The Ga_{Zn}–V_{Zn} center in zincite (zinc oxide) (charge +1, spin 1, about Cs symmetry, nucleus: Zn with 4 O at 1.94 to 2.00 Å, 2.0 Å from the atom with the most spin, mean of 2 alike, the lower in isotropic coupling's size of 2 such) was studied in HSE06 (remark: the isotropic part lacks core polarization), where its ⁶⁷Zn principal hyperfine coupling constant (smallest in magnitude) equals -8.02 MHz, its ⁶⁷Zn principal hyperfine coupling constant (intermediate in magnitude) equals -8.74 MHz and its ⁶⁷Zn HFC tensor eigenvalue of greatest magnitude equals -11.0 MHz.